Calculated properties

Calculations on Au$_{2}$MoTi$_{5}$ (space group P$\bar{4}$m2, No. 115) with r²SCAN+rVV10 yield a formation energy of -0.34 eV/atom.
With r2SCAN, we obtain for GeB$_{4}$O$_{7}$ (space group Pmn2$_{1}$, No. 31) a formation energy of -2.31 eV/atom.